Simulation summary

r2SCAN+rVV10 run on orthorhombic C3H7NS in P2_12_12_1 finished: S 3p electron count per atom (filled states) = 4.4, VBM-referenced center of mass of the occupied S 3p partial DOS = -1.52 eV
r2SCAN+rVV10 run on triclinic CsLi2TcBr8 in P-1 finished: V/N = 29.4 Å³/atom
DFT (r2SCAN) run on tetragonal La2ScIr3Ge4 in P-4m2 finished: L* = 72, a* = 1, CIELAB b* (+ yellow, − blue) = 1, colour coordinate C* (CIELAB) = 2
r2SCAN + spin-orbit coupling run on monoclinic Cs2Hg2PdCl8 in C2/m finished: VB spin splitting = 0.00 meV, valence-band spin-splitting coefficient α = 0.00 eV Å, spin-splitting energy ΔE (CB) = 0.00 meV, k-linear conduction-band spin-splitting coefficient = 0.00 eV Å